Simulation summary

According to LAK, a 2D sheet of FeMgClI₂Br (remark: doubtful: it includes the strain energy of another functional's geometry) has an E_mix (reference: MgFeClBr₃ and MgFeClI₃ sheets of the same type) of -7.653 meV per atom.